Calculated properties

Ca4MgSn3 (I4/mcm) | r²SCAN | shear modulus 19 GPa | Young's modulus 50 GPa
TiW2B4 (Immm) | r²SCAN | shear modulus 235 GPa | Young's modulus 567 GPa
Ba2Ni2GeP (Cmc21) | r²SCAN | shear modulus 29 GPa | Young's modulus 76 GPa
Ba2AgSi3 (Fddd) | r²SCAN | shear modulus 39 GPa | Young's modulus 95 GPa
ditantalum pentoxide (Ta2O5) (C2/m) | r²SCAN | shear modulus 69 GPa | Young's modulus 178 GPa [observed: Ta2O5 (amorphous): Young's modulus 140 GPa (film); Ta2O5 (phase not stated): shear modulus 58 GPa (effective C44 of textured sputtered film, surface acoustic waves)]
MgCN2 (I-42d) | r2SCAN+rVV10 | shear modulus 140 GPa | Young's modulus 354 GPa
ZrGaGe2 (Cmcm) | r²SCAN | shear modulus 65 GPa | Young's modulus 162 GPa
Th2CAs (P63/mmc) | r2SCAN+rVV10 | shear modulus 61 GPa | Young's modulus 156 GPa
Dy5Cr(BO3)6 (P-3) | r²SCAN | shear modulus 64 GPa | Young's modulus 170 GPa
monoclinic cobalt monogermanide (C2/m) | r²SCAN | shear modulus 96 GPa | Young's modulus 241 GPa
Ba4PbMo5O10F20 (P1) | r²SCAN | shear modulus 22 GPa | Young's modulus 54 GPa
NaLiLa6Co4Zn2B4 (P4mm) | r2SCAN+rVV10 | shear modulus 30 GPa | Young's modulus 73 GPa